Simulation summary

AgIn2AsS2 (I-4m2), at 2 GPa; LDA (remark: without LO-TO splitting); highest-frequency Γ mode without LO–TO splitting 311 cm⁻¹